Task: estimate the r²SCAN+rVV10 result for Br₄Cl₈K₆Pd₃ [Amm2, orthorhombic].
Answer: cell volume per atom 29.3 Å³ per atom

Task: estimate the r2SCAN meta-GGA result for O₃₂Re₁₅Zr [C2, monoclinic] (remark: the magnetic order is undecided).
Answer: largest site-resolved magnetic moment 0.33 μB and spontaneous magnetization 0.00 T

Q: What does r2SCAN meta-GGA give for Ga₃Ge₂NiY₆ [P2₁/m, monoclinic]?
A: The shear modulus of elasticity is 49 GPa and the elastic modulus (E) is 121 GPa.

Task: estimate the r2SCAN meta-GGA result for In₂₀Ni₁₁Y₄ [C2/m, monoclinic].
Answer: shear modulus of elasticity 49 GPa and elastic modulus (E) 125 GPa

Task: estimate the HSE06 hybrid DFT result for As₂In₂Mg [P6₃/mmc, hexagonal].
Answer: theoretical band gap 0.00 eV

Q: What does r2SCAN meta-GGA give for a (010)-oriented lanthanum(III) tungstate surface [C2/c, monoclinic]?
A: The surface energy γ is 0.49 J/m².

Task: estimate the r2SCAN meta-GGA result for the (010) surface of LaMn2Ni3 [Cmmm] (remark: on the Ni side of (010), next to Mn and Ni).
Answer: r2SCAN TS energy for N₂ dissociation relative to the gas-phase molecule and clean surface 0.71 eV

Q: What does r2SCAN meta-GGA give for Al₂Ba₂GeLi₂Mg₂N₈Si [C2, monoclinic]?
A: The formation enthalpy is -1.07 eV per atom.